Calculated properties

crystal  system  functional  remark  segregation energy ΔE<sub>seg</sub> from a bulk Rh substitutional site (negative if bound) [eV]
Cl impurity at the Σ9 (114)[1-10] symmetric tilt grain boundary in face-centered cubic Rh  substitutional at a Rh site 1.9 Å from the GB plane, one solute per 1.23 nm²  DFT-r2SCAN  this method missed its lab check  -0.73